{"formula": "trigonal Tl2LiMnH6", "sg": "P-3m1", "xc": "PET-OMat-S (machine-learned potential)", "remark": "doubtful: it relaxed to a cell whose proportions differ from the given one's by over 8%", "Voigt–Reuss–Hill shear modulus [GPa]": 7.52, "Young's modulus (Voigt–Reuss–Hill average) [GPa]": 19.55, "elastic stiffness c11 [GPa]": 28.90, "elastic stiffness c12 [GPa]": 14.83, "elastic stiffness c13 [GPa]": 2.44, "elastic stiffness c33 [GPa]": 50.01}